First-principles data

| compound | space group | case | functional | remark | result |
|---|---|---|---|---|---|
| monoclinic BaTiV2O8 | C2/m | phosphorus-on-oxygen substitution (site 1 of 3), 1/32 substitution | PBEsol | doubtful: the moment doesn't fit the electron count, so bands are partly filled on this k-mesh | net magnetic moment of the simulation cell (spin only) 0.778 μ_B; max. atomic spin moment m_s 0.131 μ_B |
| rhombohedral YScCSe | R3m | - | PET-OMat-S (machine-learned potential) | - | bulk elastic modulus 100 GPa |